Crystal & Case & Method & Remark & ⁶⁷Zn quadrupole coupling constant (C_Q) [MHz] \\
\hline
amorphous oxide of In and Zn in the atomic ratio 2:1 & Zn atom (bonded to 4 O at 1.92 to 2.10 Å), quenched, defect-free, sample ID 5 & HSE06 on r²SCAN geometries & such values missed their lab check; a learned potential made the glass & 22.7 \\